First-principles data

Calculations on a neutral La vacancy in LaRu2GeSi in I4mm (25-atom cell) with r²SCAN+SOC yield a DOS near EF (about ±0.4 eV) of 0.468 states/eV per atom. Calculations on the point defect V_Ca× in Ag₂CaBa₂S₄ in #12 (36-site supercell, all Δμ = 0 relative to the elemental phases) with DFT-PBEsol yield a formation energy of 6.1 eV. With DFT-r2SCAN, we obtain for the point defect Mn_Sn in cassiterite (tin dioxide) (sublattice concentration 1/8) a lattice parameter along the a axis of 4.718 Å, a lattice constant c of 3.163 Å, an average distance from the dopant site to its 6 nearest neighbors of 1.939 Å and an atomic volume change ΔΩ/Ω0 of -2.922 %. With DFT-PBEsol, we obtain for Nb₂HfGe(001) in #63 (t_film = 6.1 Å) a DOS near EF (about ±0.2 eV) of 1.105 states/eV per atom. Calculations on SnVW₂S₈ in #44 with DFT-r2SCAN (remark: doubtful: it includes the strain energy of another functional's geometry) yield a ΔEf of -0.7 eV/atom. Calculations on the (110) surface of VMnFeCo in F-43m (8.0 Å film) with DFT-r2SCAN (remark: doubtful) yield a DOS near EF (about ±0.2 eV) of 0.564 states/eV per atom, a near-EF spin polarization of -5.88 % and a largest on-site spin moment of 3.621 μB. Calculations on the point defect Co_Ir (site 1 of 2) in Al₂Ir₂FeMnHf₂ in #115 (sublattice concentration 1/8) with DFT-PBEsol yield a lattice parameter along the a axis of 4.329 Å, a lattice constant c of 6.106 Å, an average distance from the dopant site to its 8 nearest neighbors of 2.611 Å and an atomic volume change ΔΩ/Ω0 of -0.974 %. With DFT-PBEsol, we obtain for Sb substituting for Te in Mg3Se2Te in Cc (1 in 8) a ΔE_sub of 2.4 eV. With r²SCAN+rVV10, we obtain for Ge₂SiC in #160 a DOS near EF (about ±0.4 eV) of 0.102 states/eV per atom. With WC, we obtain for ordered Sn₀.₂₅Ge₀.₇₅ in #10 a DOS near EF (about ±0.2 eV) of 0.071 states/eV per atom. Calculations on a neutral Zn vacancy (12-fold site) in YPd4Zn8 in C2/m (26-atom cell) with DFT-HSE06 yield a DOS near EF (about ±0.4 eV) of 0.377 states/eV per atom. Calculations on Hf3Ta2GaC2 in Cm with MACE-MPA-0 (machine-learned potential) yield an average volume per atom of 16 Å³ per atom.